[r²SCAN+rVV10] initially bare Nb(110), after adsorbing 1.1 N per nm², 0.92 nm² cell (remark: from a provisional projection): mean ICOHP of the intact Nb–Nb back bonds before modification, for surface Nb bonded to 1 N of the added atoms = -2.07 eV, final-state average ICOHP of the unbroken back bonds to Nb of surface Nb atoms having 1 added N neighbors = -1.77 eV
[DD-PBE0 on HSE06 geometries] ferroelectric orthorhombic hafnium oxide, (Sr_Hf + Ta_Hf) complex, charge 0, spin 1/2, about C1 symmetry, nucleus: Sr with 8 O at 2.31 to 3.05 Å, part of the defect, 2.32 Å from the atom with the most spin (remark: this charge is never the stable one; the electron may be partly the host's own): spin density integrated over the atom's Voronoi cell = 0.022 electrons
[r²SCAN with half a core hole] low-density a-InGaZnO4 (ρ = 4.75 g/cm³), O atom (of a hydroxyl; neighbours Ga at 1.96 Å (which has 4 O), In at 2.20 Å (6 O), In at 2.49 Å (6 O); H at 0.982 Å; 0.98 Å from the defect) at interstitial H (charge +1; as a hydroxyl; nearest metals Zn at 2.4 Å, Ga at 2.5 Å, Ga at 2.6 Å, In at 2.8 Å and In at 3.0 Å) (remark: such values missed their lab check; a learned potential made the glass; includes a lasting rearrangement of the glass): ΔE_onset (O K-edge XAS, relative to the same atom without the defect) = 2.01 eV, O K-edge absorption centroid shift relative to the same atom without the defect = 1.69 eV
[r2SCAN] amorphous In-Ga oxide (In:Ga = 1:5), In atom (bonded to 6 O; 3.39 Å from the defect) at an O vacancy holding one H (charge -1; as H on metal; the missing O was bonded to 4 Ga; nearest metals Ga at 1.4 Å, Ga at 1.8 Å, Ga at 2.3 Å, Ga at 2.5 Å and Ga at 3.3 Å) (remark: such values missed their lab check, which had only other elements; a learned potential made the glass; it may ionize in a larger cell; metals trap two of the electrons, and in HSE06 such forms are almost never as stable as charge +1): quadrupole coupling constant C_Q of ¹¹⁵In = -180 MHz, η (EFG) = 0.56
[PBEsol] Sn on the Ti site at the (011) twin boundary in C54 TiSi2, one solute per 1.13 nm² of boundary, lattice parameters ordered a < b < c (remark: not checked against measurements): impurity segregation energy at the most favourable site with respect to a substitutional lattice site in bulk TiSi2 (negative = exothermic) = -0.86 eV
[transition-state theory on r²SCAN+rVV10] OH-terminated anatase TiO2(001) with 4.7 terminal OH groups per nm², reaction OH* + H2O2 → OOH* + H2O (surface group's replacement), 1.28 nm² supercell (remark: not checked against measurements; a higher saddle may lie on the way; the products lie above the transition state): log10 of the reaction rate per free site in s⁻¹ from the gas at 1 Torr and 200 °C = 4.2, log10 of the reaction rate per free site in s⁻¹ from the gas at 1 Torr and 300 °C = 3.6, log10 of the reaction rate per free site in s⁻¹ from the gas at 1 Torr and 400 °C = 3.3, log10 of the rate coefficient in s⁻¹ for crossing the barrier out of the adsorbed state at 100 °C = 6.2, log10 of the rate coefficient in s⁻¹ for crossing the barrier out of the adsorbed state at 200 °C = 7.6, log10 of the rate coefficient in s⁻¹ for crossing the barrier out of the adsorbed state at 300 °C = 8.6
[LC-ωPBE-D3(BJ)/SMD//B3LYP-D4] cleavage of the Si–Si bond in the Si cluster model SiH2(SiH3)-SiH3 by aqueous HF2⁻, 2 additional explicit waters, etchant concentration 1 mol/L, associative mechanism, alternative to the lowest-energy path located (remark: this method missed its lab check): Δ‡G at 25 °C (greatest increase from the reactants or any preceding local minimum) = 119.3 kJ/mol
[ωB97M-V/SMD//B3LYP-D4] the aqueous cleavage of the Si-N bond of Si(NHSiH3)(OH)2-NHSiH3 (a cluster model of silicon nitride) by HF2⁻ with NH4⁺, 3 further explicit waters, etchant at 1 mol/L, its parts already together, associative path (remark: this method missed its lab check): Gibbs free energy of the reactant complex relative to the separated reactants at 25 °C = 17.1 kJ/mol, ΔG of TS1 for Si-F bond formation at 25 °C with respect to the separate reactants = 48.8 kJ/mol, ΔG of the first intermediate (adduct) vs. separated reactants at 25 °C = 34.1 kJ/mol, free energy of the hydrogen-transfer transition state TS2 with respect to the isolated reactants at 25 °C = 45.0 kJ/mol, Gibbs energy ΔG of the 2nd intermediate (addition complex) relative to the infinitely separated reactants at 25 °C = -1.4 kJ/mol, G_rel of the 3rd TS (Si-N bond-breaking step, T = 25 °C, zero at isolated reactants) = 7.1 kJ/mol
[rev-vdW-DF2] OH-terminated amorphous Al2O3 (7.2 OH nm⁻²), band of the bend of OH bonded to two Al (the highest in wavenumber of 3 such; 2 modes per cell) at the reacting site before the step O-H* + HfCl4 → O-HfCl3* + HCl, 1.1 nm² surface cell (remark: not checked against measurements; one small patch, and a learned potential made the glass; other bonds also changed, which the equation doesn't show): IR intensity per cell from the dynamic dipole normal to the surface = 25 km/mol
[TASK on r²SCAN geometries] 4H-SiC (P63mc) with a substitutional Tl concentration of 1.3×10²¹/cm³ (2.78% of Si lattice sites), uncharged dopants in a regular array, each on a hexagonal site next to 4 carbon atoms, r2SCAN lattice as before doping, 3m symmetry at the dopant, SOC ignored (remark: not checked against measurements; another form is close in energy, and other methods may prefer it; its carriers are neither clearly free nor bound; the valence band edge is ill-defined): calculated average minority-spin in-gap impurity band energy relative to the VBM = 0.38 eV, calculated lower edge of the minority-spin impurity band in the gap relative to the VBM = 0.10 eV, calculated energy from the top of the valence band to the top of the minority-spin impurity band within the bandgap = 0.58 eV, minority-spin in-gap impurity band filling = 20 %, Tl contribution to the minority-spin impurity band in the band gap = 16 %, percentage of the dopant-induced minority-spin band in the gap residing on the atoms next to thallium = 36 %
[G0W0@ωB97X-D3(BJ)//ωB97X-D3(BJ)] gaseous Ni(OH)(acac), name: (acetylacetonato)(hydroxo)nickel (remark: not checked against measurements): BE of occupied level 7 (levels counted from the highest, degeneracies grouped) = 10.6 eV, BE of occupied level 8 (levels counted from the highest, degeneracies grouped) = 10.9 eV, BE of occupied level 9 (levels counted from the highest, degeneracies grouped) = 11.2 eV, BE of occupied level 10 (levels counted from the highest, degeneracies grouped) = 11.3 eV, BE of occupied level 11 (levels counted from the highest, degeneracies grouped) = 11.8 eV, BE of occupied level 12 (levels counted from the highest, degeneracies grouped) = 12.0 eV
[r²SCAN+rVV10 on r²SCAN geometries] Ni interstitial in a-GeS2, charge q = +1, E_F − E_VBM = E_g/2, mean of the per-cell minimum-energy sites (remark: not checked against measurements; a learned potential made the glass; the guest binds to a flaw of the glass in some cells; charge or spin leaves the guest in some cells): solution energy with bulk nickel as the reference state = 0.36 eV, solution energy with a gas-phase Ni atom as reference = -4.48 eV
[LAK on r²SCAN geometries] a-Ga-Zn-O (cation ratio Ga:Zn = 2:1), O atom (bonded to 3 Ga; 2.99 Å from the defect) at an O vacancy holding one H (charge +1; as H on metal; the missing O was bonded to 2 Ga and 1 Zn; nearest metals Ga at 1.7 Å, Zn at 3.0 Å, Ga at 3.0 Å, Ga at 3.2 Å and Ga at 3.5 Å) (remark: such values missed their lab check; a learned potential made the glass; includes a lasting rearrangement of the glass): C_Q(¹⁷O) = 3.84 MHz
[rev-vdW-DF2] bare Pd(111), ordered monolayer of the carboxylic acid C7H6O2 (R-COOH → RCOO* + ½ H2, R = phenyl), 4.36 molecules per nm², 2 per cell (remark: this kind of calculation missed its lab check; r2SCAN+rVV10's magnetism here may be an artefact; such changes were mostly too negative): work-function modification Δϕ due to the coating = -1.57 eV
[DD-RSH-CAM] Bi3SbTe6 (space group #166), P_i defect, chemically ordered alloy: closest phosphorus–tellurium distance, charge state +3 = 2.51 Å, closest phosphorus–tellurium distance, charge state -1 = 2.43 Å
[HSE06] interstitial H atom near the interface of a HfO2 layer on Si(001), 0.8 Å into the amorphous HfO2 from interface 2, the lower (001) face of Si against HfO2, bonded to 1 O at charge +1, bonded to 2 Hf at charge -1 (remark: one site in one model; its depth differs with its charge; this method missed its lab check): trap energy E_T − E_V for the +1/-1 transition, referenced to the Si valence band = 0.88 eV, energy from the +1/-1 defect level up to the conduction band minimum of silicon = 0.25 eV, defect level (+1/-1) above E_V of a-HfO2 = 3.72 eV, E_CBM(a-HfO2) − ε(+1/-1) = 1.83 eV